Simulation summary

1. ordered Cs₀.₅Li₀.₅Cl in C2/c, monoclinic, T = 300 K: r2SCAN+rVV10 κL 0.51 W m-1 K-1, kL (no isotope scattering) 0.52 W m-1 K-1, lattice thermal conductivity at a grain size of 100 nm 0.46 W m-1 K-1, thermal diffusivity due to phonons 0.39 mm²/s, volumetric specific heat at constant volume 1.32 MJ/(m³ K), anharmonic phonon linewidth as a percentage of phonon frequency (weighted by heat capacity) 7.5